Crystal; Symmetry; Theory; Remark; Formation energy [eV/atom]
ordered Cd0.2Hg0.8Se; Imm2; TPSS; doubtful: it includes the strain energy of another functional's geometry; -0.26